According to hybrid DFT (HSE06), Mg on Hf's site next to Ti on Hf's site in monoclinic HfO2 [P21/c] (net spin 0 μB at charge 0 and 1 μB at charge -1, in a metastable form at charge -1) (remark: one charge is never the lowest (negative U); the host also self-traps holes; such values missed their lab check) has an emission width at 0 K (hole capture at charge -1) of 0.58 eV.
According to CCSD(T)//ωB97X-D3(BJ), the gas-phase electron-impact dissociative ionization e + SnCl3(NCO) → SnCl2(NCO)⁺ + Cl + 2e (remark: not checked against measurements) has a thermochemical threshold energy at 0 K of 12.22 eV.
According to transition-state theory on HSE06-D3(BJ)//r2SCAN+rVV10 with a ωB97M-V cluster correction, the etch step (*Ge)2(*GeH)GeCl + HCl(g) → (*Ge)(*GeH)GeCl2 + *GeH (HCl breaking the Ge-Ge back bond) on Ge(100)-(2×1), with one H on each dimer atom (1.28 nm² cell) (remark: r2SCAN+rVV10 missed its lab check on barriers) has a log10 of the rate of crossing the barrier in s⁻¹ (from the gas at 1 Torr, per free site, 25 °C) of -21.4, a log10 of the rate of crossing the barrier in s⁻¹ (from the gas at 1 Torr, per free site, 250 °C) of -11.0, a log10 of the rate of crossing the barrier in s⁻¹ (from the gas at 1 Torr, per free site, 600 °C) of -5.3, a log10 of the rate constant of crossing the barrier in s⁻¹ (from the adsorbed state, 25 °C) of -16.1, a log10 of the rate constant of crossing the barrier in s⁻¹ (from the adsorbed state, 250 °C) of -3.9 and a log10 of the rate constant of crossing the barrier in s⁻¹ (from the adsorbed state, 600 °C) of 2.6.
According to RPBE + harmonic transition-state theory on rescaled r2SCAN geometries and vibrations, an added bromine atom in amorphous TaN (mean over cells, no tunneling) (remark: not checked against measurements; a saddle's energy may be too low, if the glass itself settled; a site's energy may be too low, if the glass itself settled; a most stable site has a host atom moved to another place, and a lower one may have been missed; mostly host atoms move at a saddle, so the prefactor is poor; a cell of the glass isn't fully settled; the settled glass's own saddles weren't calculated, which makes the barrier unsure; for H in metallic glasses such barriers are mostly above the measured ones; a learned potential made the glass; may be off by several orders of magnitude) has a log10 of the diffusivity in m²/s (25 °C) of -90.4, a log10 of the diffusivity in m²/s (100 °C) of -73.7 and a log10 of the diffusivity in m²/s (400 °C) of -44.1.
According to HSE06 on r2SCAN+rVV10 geometries, silicon-doped o-Hf0.75Zr0.25O2 (Pbcn), dopant content 3.12% of cation sites (stress-free, one quasi-random Hf23Zr8SiO64 cell) (remark: not checked against measurements) has a calculated band gap (counting any defect levels) of 6.02 eV.
According to DFT (r2SCAN), a Zn atom (neighbours O at 1.85, 1.89 and 1.98 Å; nearest metal Zn at 2.91 Å; 2.8 Å from the defect) at interstitial H (charge +1; as a hydroxyl; nearest metals Zn at 2.3 Å, In at 2.7 Å, Zn at 2.8 Å, In at 2.9 Å and Zn at 3.0 Å) in amorphous indium-zinc oxide (1:2 In:Zn) (remark: not checked against measurements; a learned potential made the glass; includes a lasting rearrangement of the glass; without the cell's charged background, about 0.2 eV higher per unit of positive charge; with the core hole its sign may differ) has an initial-state Zn 1s binding-energy shift (relative to its element's mean in the defect-free film) of 0.63 eV and an initial-state Zn 1s binding-energy shift (relative to the same atom without the defect) of 0.74 eV.
According to rev-vdW-DF2, Ta(CH3)3Cl2 adsorbed on Al-terminated Al3Ta(110) precovered with 7.2 CH3 per nm² (1.4 nm² cell) (remark: the layer has a lower arrangement that the search missed) has a longest Ta-C bond length within the adsorbate of 2.15 Å and a longest Ta-Cl bond length within the adsorbate of 2.33 Å.
According to r2SCAN+rVV10, one triplet O2 molecule in amorphous Y2O3 (at one cell's lowest site, centred 2.05 Å from the nearest atom of the undisturbed glass, closest contact O to O 2.58 Å) (remark: not checked against measurements; a learned potential made the glass; bonds of the glass change; the search can miss sites where the gas takes an electron or reacts; the gas is partly an ion, which semilocal DFT favours) has a solution energy (from the free gas, negative if bound) of -0.08 eV and a zero-point correction to the solution energy of 0.04 eV.